r2SCAN meta-GGA gives Y2Te4O11 (No. 15) a nearest neighbours (Te–O) of 1.84 Å and a nearest neighbours (Y–O) of 2.25 Å. r2SCAN+rVV10 gives BaMgTe2 (Pnma) a nearest neighbours (Mg–Te) of 2.79 Å and a nearest neighbours (Ba–Te) of 3.45 Å. r2SCAN meta-GGA gives Ti(IO3)4 (No. 2) a nearest neighbours (I–O) of 1.77 Å and a nearest neighbours (Ti–O) of 1.92 Å. r2SCAN+U gives Fe2O3 (No. 33) a nearest neighbours (Fe–O) of 1.87 Å. r2SCAN meta-GGA gives K4SrU3O12 (No. 229) a nearest neighbours (U–O) of 1.93 Å, a nearest neighbours (Sr–O) of 2.42 Å and a nearest neighbours (K–O) of 3.08 Å. r2SCAN meta-GGA predicts that Ba2Ru3O10 (C2/m) has a nearest neighbours (Ru–O) of 1.77 Å and a nearest neighbours (Ba–O) of 2.67 Å. r2SCAN meta-GGA predicts that Tb2Mg (No. 139) has a nearest neighbours (Tb–Mg) of 3.32 Å. r2SCAN meta-GGA predicts that CaP2N4 (Cc) has a nearest neighbours (P–N) of 1.61 Å and a nearest neighbours (Ca–N) of 2.34 Å. r2SCAN meta-GGA gives NiSi2P3 (No. 44) a nearest neighbours (Ni–P) of 2.17 Å and a nearest neighbours (Si–P) of 2.25 Å. r2SCAN+U+rVV10 gives SnMoO2 (No. 13) a nearest neighbours (Mo–O) of 2.14 Å and a nearest neighbours (Sn–O) of 2.28 Å. r2SCAN meta-GGA gives rock-salt CdS (No. 225) a nearest neighbours (Cd–S) of 2.73 Å. r2SCAN meta-GGA gives Ba3YIrO6 (No. 167) a nearest neighbours (Ir–O) of 2.12 Å, a nearest neighbours (Y–O) of 2.28 Å and a nearest neighbours (Ba–O) of 2.67 Å. r2SCAN meta-GGA predicts that CaPbF6 (No. 225) has a nearest neighbours (Pb–F) of 2.07 Å and a nearest neighbours (Ca–F) of 2.24 Å. r2SCAN+U gives Ba2NbVO6 (No. 139) a nearest neighbours (Nb–O) of 2.00 Å, a nearest neighbours (V–O) of 2.01 Å and a nearest neighbours (Ba–O) of 2.84 Å. r2SCAN meta-GGA predicts that NaTbP2S6 (No. 2) has a nearest neighbours (P–S) of 2.01 Å, a nearest neighbours (Tb–S) of 2.79 Å and a nearest neighbours (Na–S) of 2.86 Å. r2SCAN meta-GGA gives Sc2S (P4/nmm) a nearest neighbours (Sc–S) of 2.54 Å. r2SCAN meta-GGA predicts that CaP6N12H4 (No. 64) has a nearest neighbours (N–H) of 1.02 Å, a nearest neighbours (P–N) of 1.59 Å and a nearest neighbours (Ca–N) of 2.50 Å. r2SCAN meta-GGA predicts that LuBiO4 (No. 13) has a nearest neighbours (Bi–O) of 2.04 Å and a nearest neighbours (Lu–O) of 2.29 Å. r2SCAN meta-GGA gives Sr4Hf3O10 (No. 64) a nearest neighbours (Hf–O) of 2.07 Å and a nearest neighbours (Sr–O) of 2.45 Å. r2SCAN meta-GGA gives Ba4GaSbO8 (Cmmm) a nearest neighbours (Ga–O) of 1.93 Å, a nearest neighbours (Sb–O) of 2.00 Å and a nearest neighbours (Ba–O) of 2.67 Å. r2SCAN+rVV10 predicts that SnTe2Se6 (C2/m) has a nearest neighbours (Sn–Se) of 2.71 Å and a nearest neighbours (Te–Se) of 2.78 Å. r2SCAN+rVV10 predicts that CuZn(OH)3Cl (P21/m) has a nearest neighbours (O–H) of 0.97 Å, a nearest neighbours (Cu–O) of 1.94 Å, a nearest neighbours (Zn–O) of 2.07 Å and a nearest neighbours (H–Cl) of 2.31 Å. r2SCAN meta-GGA predicts that CaZr4(PO4)6 (R-3) has a nearest neighbours (P–O) of 1.52 Å, a nearest neighbours (Zr–O) of 2.02 Å and a nearest neighbours (Ca–O) of 2.45 Å. r2SCAN+U gives Ca2Mn2O5 (No. 55) a nearest neighbours (Mn–O) of 1.87 Å and a nearest neighbours (Ca–O) of 2.40 Å.